Simulation summary

Calculations on Sr(H₂PO₄)₂ (#1) with r²SCAN+rVV10 shifted to the HSE06 gap yield an onset of direct absorption at 1 per μm of 8.31 eV, a calculated onset above band gap of 0.71 eV, an onset of direct absorption at 10 per μm of 9.39 eV, a direct absorption at 589 nm of 0.00 per μm and an efficiency of an ideal solar cell 0.5 μm thick by direct absorption of 0.0 %. With r²SCAN shifted to the HSE06 gap, we obtain for BaGdSi4N7 (P63mc) an onset of direct absorption at 1 per μm of 4.66 eV, a calculated onset above band gap of 0.62 eV, an onset of direct absorption at 10 per μm of 5.10 eV, a direct absorption at 589 nm of 0.00 per μm and an efficiency of an ideal solar cell 0.5 μm thick by direct absorption of 0.0 %. Calculations on Mg₃₀FeVO₃₂ (#123) with r²SCAN+U shifted to the HSE06 gap yield an onset of direct absorption at 1 per μm of 6.23 eV, a calculated onset above band gap of 3.05 eV, an onset of direct absorption at 10 per μm of 6.70 eV, a direct absorption at 589 nm of 0.00 per μm and an efficiency of an ideal solar cell 0.5 μm thick by direct absorption of 0.0 %. With r²SCAN+rVV10 shifted to the HSE06 gap, we obtain for RbTlAl2Cl8 (R-3) an onset of direct absorption at 1 per μm of 5.98 eV, a calculated onset above band gap of 0.05 eV, an onset of direct absorption at 10 per μm of 6.47 eV, a direct absorption at 589 nm of 0.00 per μm and an efficiency of an ideal solar cell 0.5 μm thick by direct absorption of 0.0 %. Calculations on NaPuO₄ (#14) with r²SCAN shifted to the HSE06 gap yield an onset of direct absorption at 1 per μm of 3.36 eV, a calculated onset above band gap of 0.23 eV, an onset of direct absorption at 10 per μm of 3.50 eV, a direct absorption at 589 nm of 0.00 per μm and an efficiency of an ideal solar cell 0.5 μm thick by direct absorption of 1.9 %. Calculations on (NH₄)₂In₂B₂P₄O₁₆(OH)₂ (#2) with r²SCAN shifted to the HSE06 gap yield an onset of direct absorption at 1 per μm of 7.02 eV, a calculated onset above band gap of 0.70 eV, an onset of direct absorption at 10 per μm of 7.71 eV, a direct absorption at 589 nm of 0.00 per μm and an efficiency of an ideal solar cell 0.5 μm thick by direct absorption of 0.0 %. With r²SCAN shifted to the HSE06 gap, we obtain for InSb₄F₁₃ (#82) an onset of direct absorption at 1 per μm of 5.06 eV, a calculated onset above band gap of 0.16 eV, an onset of direct absorption at 10 per μm of 5.12 eV, a direct absorption at 589 nm of 0.00 per μm and an efficiency of an ideal solar cell 0.5 μm thick by direct absorption of 0.0 %. With r²SCAN shifted to the HSE06 gap, we obtain for KNa₂O(OH) (#107) an onset of direct absorption at 1 per μm of 3.93 eV, a calculated onset above band gap of 0.08 eV, an onset of direct absorption at 10 per μm of 4.96 eV, a direct absorption at 589 nm of 0.00 per μm and an efficiency of an ideal solar cell 0.5 μm thick by direct absorption of 0.1 %. Calculations on bis(methylammonium) hexafluorosilicate (#58) with r²SCAN+rVV10 shifted to the HSE06 gap yield an onset of direct absorption at 1 per μm of 9.70 eV, a calculated onset above band gap of 0.41 eV, an onset of direct absorption at 10 per μm of 10.29 eV, a direct absorption at 589 nm of 0.00 per μm and an efficiency of an ideal solar cell 0.5 μm thick by direct absorption of 0.0 %. Calculations on AgVOF₄ (#14) with r²SCAN shifted to the HSE06 gap yield an onset of direct absorption at 1 per μm of 3.32 eV, a calculated onset above band gap of 0.02 eV, an onset of direct absorption at 10 per μm of 3.48 eV, a direct absorption at 589 nm of 0.00 per μm and an efficiency of an ideal solar cell 0.5 μm thick by direct absorption of 2.2 %. Calculations on BaGaB₄O₈(OH)·H₂O (#2) with r²SCAN shifted to the HSE06 gap yield an onset of direct absorption at 1 per μm of 7.30 eV, a calculated onset above band gap of 0.45 eV, an onset of direct absorption at 10 per μm of 8.26 eV, a direct absorption at 589 nm of 0.00 per μm and an efficiency of an ideal solar cell 0.5 μm thick by direct absorption of 0.0 %. With r²SCAN+rVV10 shifted to the HSE06 gap, we obtain for Na2SrPbCl6 (R3) an onset of direct absorption at 1 per μm of 5.31 eV, a calculated onset above band gap of 0.01 eV, an onset of direct absorption at 10 per μm of 5.62 eV, a direct absorption at 589 nm of 0.00 per μm and an efficiency of an ideal solar cell 0.5 μm thick by direct absorption of 0.0 %.